Crystal & Case & Method & Remark & Calculated mean position of the minority-spin C p level in the band gap with respect to the valence band top [eV] & Calculated E_min − E_VBM of the minority-spin C p in-gap band [eV] & Calculated E_top of the minority-spin C p gap level − E_VBM [eV] & Filling of the minority-spin carbon p level in the gap [%] & Fraction on the carbon atom of the minority-spin C p level in the gap [%] \\
\hline
InP (F-43m) with C on 1.56% of the In sites (3.1×10²⁰ cm⁻³) & periodic array of neutral dopants, at the undoped r2SCAN+rVV10 lattice, site symmetry 3m, no spin-orbit coupling & TASK on r²SCAN geometries & not checked against measurements; another form is close in energy, and other methods may prefer it & 1.37 & 1.36 & 1.40 & 0.0 & 30 \\